Calculated properties

Formula & Case & Method & Remark & Fluorine character of the conduction band edge [%] & Conduction band edge spin splitting (minority minus majority) [eV] \\
\hline
2H-MoTe2 (P63/mmc) containing 1.6×10²¹ cm⁻³ substitutional F_Te defects (6.25% of Te sites) & bulk layered crystal, periodic array of neutral dopants, at the undoped r2SCAN+rVV10 lattice, site symmetry 3m, no spin-orbit coupling & HSE06 on r2SCAN+rVV10 geometries & not checked against measurements; another form is close in energy, and other methods may prefer it & 0.2 & -0.039 \\